Computed values

DFT (r2SCAN) predicts that a neutral interstitial krypton atom in Ba2Au5As3 [P-4m2, No. 115] (30-atom cell) has a density of states within about 0.4 eV of the Fermi energy of 0.273 states/eV per atom.
HISS gives P substituting for C (next to 3 Hf, 1 Nb and 2 Ta) in Hf3Ta4NbC8 [P2/m] (1 in 16) a density of states within about 0.4 eV of the Fermi energy of 0.227 states/eV per atom.
DFT (r2SCAN) gives a copper-for-palladium substitution in SrPdGe3 [I4mm, No. 107] (1 in 5) a density of states within about 0.4 eV of the Fermi energy of 0.305 states/eV per atom.
HSEsol gives a palladium-for-rhodium substitution (next to 8 Rh and 4 Ru) in Ru4Rh5 [I4/mmm, No. 139] (1 in 15) a density of states within about 0.4 eV of the Fermi energy of 0.678 states/eV per atom.
DFT (LDA) predicts that Au2Pd3Sn2 [C2/m, No. 12] has a density of states within about 0.4 eV of the Fermi energy of 0.368 states/eV per atom.
r2SCAN+SOC gives BaRh2SnAs [I4mm, No. 107] a density of states within about 0.4 eV of the Fermi energy of 0.470 states/eV per atom.
MVS gives LaZn2Al2 [I4/mmm, No. 139] a density of states within about 0.4 eV of the Fermi energy of 0.273 states/eV per atom.
rev-vdW-DF2 gives a neutral missing antimony atom (8-fold site) in SrZnSb2 [P4/nmm, No. 129] (32-atom cell) a density of states within about 0.4 eV of the Fermi energy of 0.272 states/eV per atom.
rVV10 predicts that an arsenic-for-sulfur substitution (site 2 of 5) in ordered HfS1.25Se0.5Te0.25 [Cm, No. 8] (1 in 20) has a density of states within about 0.4 eV of the Fermi energy of 0.118 states/eV per atom.
hybrid DFT (HSE06) predicts that a neutral missing silver atom in Mg4Ag2Cu [R-3m, No. 166] (28-atom cell) has a density of states within about 0.4 eV of the Fermi energy of 0.291 states/eV per atom.
DFT (PBEsol) predicts that neutral antisite carbon on the silicon sublattice (site 1 of 6) in NbSi3C4 [Pm, No. 6] (32-atom cell) has a density of states within about 0.4 eV of the Fermi energy of 0.233 states/eV per atom.
hybrid DFT (HSE06) predicts that a neutral missing nickel atom (next to 8 Al and 6 Ni) in Ni3CuAl2 [P4/mmm, No. 123] (24-atom cell) (remark: doubtful: the average over energy may be far from the value at the Fermi level itself, and can even change the other way) has a density of states within about 0.4 eV of the Fermi energy of 0.312 states/eV per atom.